Computed values

tetragonal PdLi2H2 [I4/mmm] by r²SCAN => calculated band gap 0.00 eV
tetragonal CuThAsO [P4/nmm] by HSE06+D3 => calculated band gap 0.00 eV
rocksalt CaSe by r²SCAN => calculated band gap 2.52 eV; vs observed: band gap = 3.85 eV (NaCl type, single crystal, 2 K, indirect, X conduction band to Gamma valence band)
trigonal Cd5MgAs2Cl6 [P-3m1] by HSE06 => calculated band gap 2.69 eV